Simulation summary

Compound  Symmetry  Theory  Atomic volume [Å³ per atom]
SrCu3Cr4O12  Im-3  r²SCAN+U  10
cubic RbLa3F10 (rubidium lanthanum fluoride)  Fm-3m  DFT-r2SCAN  17